Crystal, Symmetry, Case, Theory, Remark, Result
delta-Tb2Si2O7, Pnma, -, DFT-r2SCAN, 4f moments left out, net moment 0.00 μB per atom
rhombohedral Bi2ScInO6, R3, -, DFT-r2SCAN, -, hydrostatic piezoelectric coefficient 33.4 pC/N; least principal strain coefficient in a field along the polar axis 9.1 pC/N; largest piezoelectric shear coefficient 167.1 pC/N; largest coupling of a shear thickness vibration 53.0 %
Pd2IrTe4, P2/m, -, r2SCAN+rVV10, -, energy of formation -0.30 eV per atom
KBa4Nb3S12, P63, -, DFT-r2SCAN, -, calculated least direct gap 2.71 eV
monoclinic Li4MoO5, Cc, start: r²SCAN, G0W0@r2SCAN, -, least direct gap by G0W0 from r2SCAN 4.49 eV; excess of the least direct gap over the band gap by G0W0 from r2SCAN 0.00 eV
Zn4Be3Si3O12S, P-43n, -, DFT-r2SCAN, -, static permittivity 6.4
tetragonal SrNb2O5, I41/amd, -, DFT-PBEsol, -, volume 12.3 Å³ per atom
trigonal Y3RuAs2, P-3m1, -, DFT-r2SCAN, -, volume 24.2 Å³ per atom